Calculated properties

1. 4H-CSi, substitutional Al impurity at the Si site next to a substitutional B impurity at the Si site, 4H polytype, charge -1, Cs symmetry, local vibrational mode: the highest of 3: DFT-r2SCAN (remark: may lie within the host's longitudinal optical band) mode kinetic energy fraction on the defect B 0.39, kinetic energy distribution (KED) fraction for one carbon atom 1.60 Å from the defect's boron 0.27, kinetic energy distribution (KED) fraction for one carbon atom 1.66 Å from the defect's boron 0.05, kinetic energy distribution (KED) fraction for one carbon atom 1.67 Å from the defect's boron 0.05, polar angle θ of the displacement relative to c (defect B) 14 °